We ran dielectric-dependent range-separated hybrid r2SCAN on B on In's site in free-standing monolayer InSe (remark: a charge is only barely stable) and found that its stable charge state at midgap Fermi level is 0.00 e, its most positive stable charge state is 2 e and its lower end of the range of stable charges is 0.00 e.
We ran HSE06 hybrid DFT on a niobium substitutional on carbon in beta-SiC (relaxed off-site Nb configuration, +1 charge state) (remark: from a small supercell, whose images affect the defect strongly) and found that its length of each of the 3 shortest Nb–Si contacts, counting neighbors of Nb and of its unrelaxed position is 2.28 angstrom, its Nb–Si stretching force constant for the 3 nearest Si atoms among the neighbors of Nb and of its initial site is 18.3 eV/Å², its length of each of the 3 shortest Nb–C contacts, counting neighbors of Nb and of its unrelaxed position is 2.36 angstrom, its Nb–C stretching force constant for the 3 nearest C atoms among the neighbors of Nb and of its initial site is 5.8 eV/Å², its d(Nb–Si) for the 4th closest Si atom among the neighbours of Nb and of its initial site is 2.70 angstrom and its Nb–Si stretching force constant for the 4th nearest Si among the neighbors of Nb and of its initial site is 5.2 eV/Å².
We ran r2SCAN meta-GGA on interstitial Co in cubic SrTiO3 [Pm-3m] and found that its nearest-neighbor Co-O distance (charge state +4) is 1.76 angstrom, its nearest-neighbor Co-O distance (charge state +3) is 1.81 angstrom, its nearest-neighbor Co-O distance (charge state +2) is 1.84 angstrom and its nearest-neighbor Co-O distance (charge state +1) is 1.91 angstrom.
We ran r2SCAN meta-GGA on nickel at an interstitial site in hexagonal La$_{2}$O$_{3}$ [P-3m1] (in the lowest-energy configuration along its migration path) (remark: not checked against measurements) and found that its P$_{min}$ (q = 0), lowest principal value of the elastic dipole tensor P$_{ij}$ (P > 0 for expansion) is 11.5 eV, its median of the three elastic dipole tensor eigenvalues for the defect with charge 0 (positive when the crystal tends to expand) is 14.9 eV and its largest principal value of the elastic dipole tensor in charge state 0 (positive for lattice expansion) is 20.0 eV.
We ran DFT-LDA on Mg-doped, O-deficient tetragonal ZrO$_{2}$ (P42/nmc) with Mg on 9.38% of cation sites and compensating vacancies on 4.69% of O sites (cell and ions relaxed to zero stress, single Zr$_{29}$Mg$_{3}$O$_{61}$ SQS cell) (remark: the same calculation in r2SCAN+rVV10 missed its lab check) and found that its average clamped static dielectric constant is 33.1, its lowest principal static κ at fixed strain is 22.9, its intermediate principal static κ at fixed strain is 36.4 and its largest principal low-frequency dielectric constant, clamped (fixed strain) is 40.0.
We ran PBEsol ΔSCF on r2SCAN+rVV10 geometries on a surface Mo atom (bonded to H and 10 Mo, and to Si of the adsorbate; level with the adsorbate-free surface's top heavy atom; one of 4 alike) beside intact adsorbed Si2H6 on clean Mo(110) surface (surface coverage 0.89 nm⁻²) (remark: its lab check passed, but had no case like this; partly dissociated, with a bond stretched by over 18%; at best metastable, as a reacted form is lower) and found that its Mo 3d5/2 binding energy (referenced to the Fermi level, calibrated to one measured line) is 227.62 eV and its Mo 3d5/2 core-level shift with respect to the substrate line is -0.28 eV.
We ran DFT-LDA on wurtzite GaN with Zn on 4.17% of the cation sites and Ta on 2.08% of the cation sites (stress-free, one quasi-random Ga45Zn2TaN48 cell, single domain) (remark: not checked against measurements) and found that its elastic stiffness coefficient c11 (Voigt notation) is 354 GPa, its elastic stiffness coefficient c12 (Voigt notation) is 138 GPa, its elastic stiffness coefficient c13 (Voigt notation) is 103 GPa, its elastic stiffness coefficient c33 (Voigt notation) is 389 GPa and its elastic stiffness coefficient c44 (Voigt notation) is 92 GPa.
When a magnesium substitutional on aluminum in Al$_{3}$Ti [I4/mmm] (Al site, Wyckoff position 4d, Al3Ti-type (D0_22)) is calculated with r2SCAN + defect scattering theory (remark: not checked against measurements), the direction-averaged residual resistivity per atomic percent in the dilute limit is 2.94 μΩ cm per at.%, the dilute-limit defect resistivity per at.% for current along a is 2.57 μΩ cm per at.% and the Δρ$_{0}$,c per at.% in the dilute limit is 3.68 μΩ cm per at.%.
We ran HSE06 on r2SCAN geometries on an O atom (bonded to 4 In at 2.18 to 2.27 Å) in InGaZnO$_{4}$ quenched into the amorphous state at 270 K ps⁻¹ (melt-quench model no. 3, without defects) (remark: such values missed their lab check; a learned potential made the glass) and found that its ¹⁷O quadrupolar coupling constant C_Q is -3.68 MHz.
When Al/Ta co-substituted Pca2₁ Hf$_{0.5}$Zr$_{0.5}$O$_{2}$ (Al on 12.5% of cation sites, Ta on 12.5% of cation sites) (zero stress, single Hf$_{12}$Zr$_{12}$Al$_{4}$Ta$_{4}$O$_{64}$ SQS, single domain, axis 1 ∥ long axis, axis 3 ∥ P (fluorite reference)) is calculated with DFT-LDA (remark: not checked against measurements; functionals disagree widely), the 33 component of the piezoelectric stress tensor e is -1.50 C m⁻².
When rearranged bare β-Ga$_{2}$O$_{3}$(010) after hydrogen adsorption to a coverage of 20.4 nm⁻² (simulation cell with a 1.37 nm² cross-section parallel to the surface) is calculated with HSE06//r2SCAN+rVV10 (remark: a rebuilt layer, which a real surface needn't reach), the change in the vacuum level from the unmodified surface, with potentials aligned deep in the slab is -1.38 eV.
When Al on Si's site next to a vacancy of O in Si2N2O [Cmc21] (charge 0, spin 1/2, about C1 symmetry) is calculated with DD-PBE0 on HSE06 geometries (remark: this charge is never the stable one), the summed spin population Σρ(Al) is 0.20 electrons, the summed spin population Σρ(N) is 0.30 electrons, the summed spin population Σρ(O) is 0.02 electrons and the summed spin population Σρ(Si) is 0.47 electrons.
When SiCl$_{2}$I$_{2}$ adspecies on the Si-terminated (011) surface of IrSi (cell axes b < a < c) is calculated with rev-vdW-DF2, the shortest I-Si distance (adsorbate I, surface Si) is 2.94 angstrom, the shortest I-Ir distance (adsorbate I, surface Ir) is 2.87 angstrom, the intra-adsorbate Cl–Si bond length is 2.06 angstrom and the d$_{max}$(Si-I) within the adsorbate is 2.54 angstrom.
We ran r2SCAN meta-GGA on a defect pair of a nitrogen substitutional on oxygen and a niobium substitutional on tin in rutile SnO$_{2}$ (defect charge of 0) (remark: such values missed their lab check) and found that its initial-state O 1s core-level binding energy shift relative to the pristine crystal for an atom 2.2 Å from the defect center is 0.04 eV, its mean initial-state O 1s binding energy shift of 2 atoms at 2.3 Å from the defect centre, relative to the pristine crystal is 0.06 eV, its initial-state O 1s core-level binding energy shift relative to the pristine crystal for an atom 2.4 Å from the defect center is 0.20 eV, its initial-state ΔE$_{B}$(O 1s), defective minus perfect crystal, for a single atom 3.1 Å from the defect centre (lower signed value of 2 site types there) is -0.37 eV, its initial-state O 1s core-level binding energy shift relative to the pristine crystal, averaged over 2 atoms at 3.1 Å from the defect center (higher value of 2 inequivalent site types at that distance) is -0.08 eV and its mean initial-state O 1s binding energy shift of 2 atoms at 3.2 Å from the defect centre, relative to the pristine crystal is 0.06 eV.
When atomic N on the Al/Ir-terminated IrAl(110) surface (2.0 N atoms/nm², most stable site) is calculated with rev-vdW-DF2, the vibrational wavenumber of N in the frozen host (lowest of its three modes) is 248 cm⁻¹, the N vibrational frequency (second highest of three modes, frozen lattice) is 317 cm⁻¹ and the highest of three vibrational eigenfrequencies with only the N atom free to move is 749 cm⁻¹.
We ran B2GP-PLYP-D3(BJ)//ωB97X-D3(BJ) on the gas-phase dissociative ionization e⁻ + InMe(dmp) → In(dmp) + CH3⁺ + 2 e⁻ (dmp: 3-dimethylaminopropyl) (remark: not checked against measurements) and found that its thermochemical threshold E$_{th}$(0 K) is 10.93 eV.
We ran r2SCAN+rVV10 on wurtzite GaN with La on 41.7% of the cation sites (stress-free, one quasi-random Ga28La20N48 cell) and found that its cell volume divided by the number of cation sites is 29.98 Å3, its axial ratio c/a is 1.589 and its mean u parameter is 0.3809.
When the P21/c monoclinic phase of HfO$_{2}$ with Sm dopants at 12.5% of cation sites and charge-neutralizing O vacancies at 3.12% of sites (cell and ions relaxed to zero stress, single Hf$_{28}$Sm$_{4}$O$_{62}$ SQS cell) is calculated with DFT (PBEsol) (remark: not checked against measurements), the pseudocubic short-axis length is 5.158 angstrom, the intermediate edge length of the pseudocubic cell is 5.212 angstrom and the longest pseudocubic lattice parameter is 5.312 angstrom.
We ran scalar-relativistic r2SCAN on an isolated pair of neutral Ag and Lu atoms (lowest electronic state found, the interaction energy over the bare nuclei's repulsion) (remark: not checked against measurements) and found that its V(r)/[Z₁Z₂e²/(4πε₀r)] at a separation of 0.4 Å is 0.0626, its V(r)/[Z₁Z₂e²/(4πε₀r)] at a separation of 0.45 Å is 0.0488, its V(r)/[Z₁Z₂e²/(4πε₀r)] at a separation of 0.5 Å is 0.0381, its V(r)/[Z₁Z₂e²/(4πε₀r)] at a separation of 0.6 Å is 0.0243, its V(r)/[Z₁Z₂e²/(4πε₀r)] at a separation of 0.7 Å is 0.0161 and its V(r)/[Z₁Z₂e²/(4πε₀r)] at a separation of 0.8 Å is 0.0107.
We ran RPBE on the Σ17 (223)[1-10] symmetric tilt grain boundary in L12 Al3Sc (remark: not checked against measurements) and found that its excess energy of the grain boundary per unit area is 0.687 J/m^2.
When the electron-impact fragmentation of MoCl(CO)$_{5}$ gas into the anion MoCl(CO)$_{4}$⁻ and the cation CO⁺ is calculated with PBE0-D3(BJ)//ωB97X-D3(BJ) (remark: not checked against measurements), the thermochemical threshold E$_{th}$(0 K) is 11.67 eV.
When H2 adsorbed on a full inhibitor layer of butylphosphonic acid (bound by BuPO3H2 + OH* → PC4H10O3* + H2O; 3.4 per nm²) on amorphous SiO2 with 4.1 OH per nm² (1.45 nm² cell, gas at 10 Pa) is calculated with transition-state theory on r2SCAN+rVV10 (remark: this method missed its lab check on layers' densities and losses; one patch of a glass that a learned potential made; the slab has a lower form), the log₁₀ of the equilibrium fractional surface coverage of the undissociated molecule at 250 °C, reactions excluded is -7.9.
When P-4m2 Si$_{3}$Ge containing P_Ge substitutional defects at 3.8×10²⁰ cm⁻³ (3.12% of all Ge sites) (ordered alloy, neutral dopants in a periodic supercell, undoped r2SCAN lattice parameters, without SOC) is calculated with r2SCAN meta-GGA (remark: not checked against measurements), the energy of the conduction valley at 0.33 of the way from Γ to Z relative to the band edge (undoped host) is 0.189 eV and the change on doping in the energy of the conduction valley at 0.33 of the way from Γ to Z relative to the band edge is 0.021 eV.
When the gas-phase reaction Ru(EtCp)2 + HF → Ru(EtCp)F + EtCpH is calculated with transition-state theory on ωB97M(2)//PBE0-D3(BJ) (remark: not checked against measurements; the saddle lies below the separated products; the barrier from the reactants' complex may be much higher), the base-10 logarithm of the per-molecule reaction rate in s⁻¹ at 200 °C and p(co-reactant) = 100 Pa is -19.7, the base-10 logarithm of the per-molecule reaction rate in s⁻¹ at 300 °C and p(co-reactant) = 100 Pa is -14.5 and the base-10 logarithm of the per-molecule reaction rate in s⁻¹ at 400 °C and p(co-reactant) = 100 Pa is -10.9.
When wurtzite AlN with Sc on 27.1% of the cation sites (stress-free, one quasi-random Al35Sc13N48 cell, single domain) is calculated with DFT-LDA, the piezoelectric coefficient d$_{33}$ is 20.7 pm/V, the piezoelectric coefficient d$_{31}$ is -7.6 pm/V, the piezoelectric coefficient d$_{15}$ is -2.8 pm/V and the film piezoelectric modulus d33,f under substrate clamping, along c is 11.22 pm/V.
When the gas-phase dissociation Al(NEt2)2⁻ → Al(NEt2) + NEt2⁻ is calculated with ωB97M-V//ωB97X-D3(BJ) (remark: not checked against measurements), the 0 K dissociation energy is 2.42 eV.
We ran r2SCAN+rVV10 on an anatase cell of 8 TiO$_{2}$ units with scandium replacing 2 of the titanium atoms and 2 Li in the interstices (lowest-energy configuration found, relaxed to zero stress, space group P-1) (remark: not checked against measurements; functionals give different space groups) and found that its normalized projection of the VBM onto O atoms is 0.95, its normalized projection of the VBM onto Ti atoms is 0.05 and its Ti-projected weight of the conduction band edge is 0.97.
When an ordered monolayer of the silanetriol C2H8O3Si (O-H* + R-Si(OH)3 → O-Si(OH)2R* + H2O, R = ethyl) on (0001)-oriented α-Al$_{2}$O$_{3}$ with a hydroxylated surface (15.3 bridging OH sites/nm²) (packing density 3.41 molecules/nm², 2 per supercell) is calculated with rev-vdW-DF2 (remark: the silanes aren't cross-linked), the mean molecule–substrate bond count is 1 per molecule and the average length of the bonds between the molecule's silicon and surface oxygen is 1.67 angstrom.
When an N atom (bonded to H and 2 Si) of intact adsorbed SiMe3(NHSiMe3) on bare RuAl(110) (coverage 1.00 per nm²) is calculated with r2SCAN+rVV10 (remark: at best metastable, as a reacted form is lower), the nitrogen–hydrogen bond length is 1.02 angstrom, the nitrogen–silicon bond length is 1.73 angstrom and the z − z(top heavy atom of the adsorbate-free surface) is 3.7 angstrom.
When the aqueous cleavage of the Si-Si bond of SiF-Si at a corner of a ten-atom cage cut from silicon and capped with H, as on a (111) face (a cluster model of silicon) by water (+3 explicit H2O, pure H2O, associative) is calculated with PBE0-D3(BJ)/SMD//B3LYP-D4 (remark: this method missed its lab check; the change with temperature is unreliable; a lower path may exist), the log10 k (Eyring, per bond, k in s⁻¹, 80 °C, pure water) is -4.1 and the log10 k (Eyring, per bond, k in s⁻¹, 160 °C, pure water) is -2.4.
When the reaction Ni(iPr-dad)2* → Ni(iPr-dad)* + iPr-dad* on Ni/Si-terminated NiSi(111) (iPr-dad: 1,4-diisopropyl-1,4-diazabutadiene) is calculated with harmonic transition-state theory on r2SCAN+rVV10//rev-vdW-DF2 (remark: the same calculation in rev-vdW-DF2 missed its lab check on barriers; the path may rise further; only an estimate, as no saddle converged), the log10 of the forward rate constant in s⁻¹ at 200 °C is 8.9, the log10 of the forward rate constant in s⁻¹ at 300 °C is 9.5, the log10 of the forward rate constant in s⁻¹ at 400 °C is 9.8 and the log10 of the fraction of gas-phase collisions with the surface that lead to reaction at 300 °C is 0.0.
When CH3CH2I adsorbed on W(110) is calculated with RPBE//rev-vdW-DF2 (remark: the same calculation in rev-vdW-DF2 missed its lab check on binding energies), the Gibbs adsorption energy within the harmonic approximation at 200 °C and 10 Pa is 0.69 eV, the Gibbs adsorption energy within the harmonic approximation at 300 °C and 10 Pa is 0.93 eV and the Gibbs adsorption energy within the harmonic approximation at 400 °C and 10 Pa is 1.17 eV.